{"formula": "HfO2", "sg": "Pca21", "case": "Sc on Hf's site next to a vacancy of O, charge +2, spin 1/2, on the O site with 3 Hf at a mean 2.10 Å, about C1 symmetry, nucleus: Hf with 7 O at 2.03 to 2.24 Å, 2.24 Å from the atom with the most spin", "xc": "r2SCAN on HSE06 geometries", "remark": "the electron may be partly the host's own", "local spin population from Voronoi analysis [electrons]": -0.013}